Calculated properties

thermal ALD of tungsten films on W(110) from W(CH$_{3}$)$_{6}$, with H$_{2}$ as the second reactant, doses: 10 Pa for 2 s then 100 Pa for 10 s, with 5 s purges by a mean-field microkinetic model on r2SCAN+rVV10//rev-vdW-DF2 (worse than guessing on published processes) (remark: this model missed its lab check; the model has no sink for the precursor's carbon, so any that stays limits growth; saturation is unsure, as dense layers rebuild the surface; no growth of W, with solid C favoured; that may be false, as this functional puts deposition too far uphill) → net W growth per cycle (100 °C) 0.00 atoms/nm², net W growth per cycle (200 °C) 0.013 atoms/nm², net W growth per cycle (300 °C) 0.018 atoms/nm²